DFT results

r²SCAN+rVV10 run on a free-standing (111) film of 6 cation layers cut from monoclinic (P21/c) ZrO2, bare, doped with 2 Al for Zr and 1 O vacancy per 49 Å² cell, dopants in the middle layers (remark: not checked against measurements) finished: Al solution energy referenced to α-Al2O3 and m-ZrO₂ = 1.597 eV per Al, absolute change on doping in the vacuum-level difference between the two faces = 0.40 eV